DFT results

| Compound | Space group | Method | Mean distance from As to its 6 nearest neighbours [Å] |
|---|---|---|---|
| monoclinic niobium diarsenide | C2/m | DFT-PBEsol | 2.716 |